Calculated properties

Compound & Case & Functional & Remark & Result \\
\hline
the reaction Al(acac)(CH3)2* → Al(acac)(CH3)* + CH3* on Al/Cu-terminated θ-CuAl2(101) & acac: acetylacetonate & RPBE//rev-vdW-DF2 & this method puts whole depositions too far uphill & ΔE$_{rxn}$ (species adsorbed separately) -0.50 eV \\
amorphous In-Ga-Zn oxide (In:Ga:Zn = 3:2:1) & Zn atom (bonded to 4 O at 1.88 to 2.22 Å), defect-free, quenched sample 4 & r2SCAN with semicore states & such values missed their lab check; a learned potential made the glass & electric quadrupole interaction constant C_Q(⁶⁷Zn) -29.1 MHz \\